| compound | space group | system | method | remark | result |
|---|---|---|---|---|---|
| a shorted capacitor of polar (Pca21) HfO2 (111) between Ru(0001) electrodes | - | 6 cation planes thick, hcp Ru strained to fit the film, abrupt single-domain model, polarization counted from cubic fluorite, with 1/2 F added for each outermost cation at its top interface, polarized toward the top interface | PBEsol on r²SCAN+rVV10 geometries | not checked against measurements | ΔΦ$_{Bn}$ (top interface, vs. stoichiometric interface) -0.04 eV |
| monoclinic HfO2 | P21/c | Sc on Hf's site next to Si on Hf's site, charge 0, spin 1/2, about C1 symmetry, nucleus: Si with 5 O at 1.67 to 1.84 Å, part of the defect, 1.73 Å from the atom with the most spin | HSE06 | a lower, rearranged state exists; the isotropic part lacks core polarization | weakest principal silicon-29 hyperfine coupling 19.8 MHz; median-magnitude eigenvalue of A(²⁹Si) 21.0 MHz; ²⁹Si HF tensor principal value A$_{ii}$ (largest in magnitude) 21.6 MHz |